Simulation summary

According to DD-PBE0, monoclinic Ag1 Cu2 Fr1 Se2 (C2/m, no. 12) (+2% biaxial strain in the (010) plane, other dimensions held) has a calculated band-gap energy of 3.10 eV.
At the optB88-vdW level, Ta5Nb3Pt4 (I4mm) shows an electronic density of states near the Fermi level (within about 0.4 eV) of 0.779 states/eV per atom.
According to HSE06 hybrid DFT, K2PtP2 (Cmcm) has a formation energy per atom of -0.63 eV per atom.
According to PET-OMAD-S (machine-learned potential), SnGe4 (C2/m) has a formation energy per atom of 0.03 eV per atom.